{"formula": "monoclinic Pb3SnO4", "sg": "Pm", "xc": "HSE06@PBE", "computed minimum direct band gap [eV]": 2.464}
{"formula": "monoclinic SnSiO4", "sg": "P2", "xc": "SevenNet-l3i5+D3(BJ) (machine-learned potential)", "average volume per atom [Å³/atom]": 13.9}
{"formula": "trigonal FeMoPBi", "sg": "P3m1", "case": "+2.25% shear strain between [0001] and [1-100]", "xc": "DFT-PBEsol", "density of states at the Fermi level [states/eV per atom]": 1.025, "mean magnitude of the group velocity on the Fermi surface [10⁵ m/s]": 2.200, "spin polarisation near the Fermi level [%]": -49.42, "maximum local spin moment [μ_B]": 1.283, "elastic strain energy [meV atom⁻¹]": 1.983, "stress in shear [GPa]": 1.694}
{"formula": "tetragonal NaAuCl2", "sg": "P4/mmm", "xc": "SevenNet-0 (machine-learned potential)", "lowest optical phonon frequency at Γ (imaginary shown as negative) [cm⁻¹]": 35.77}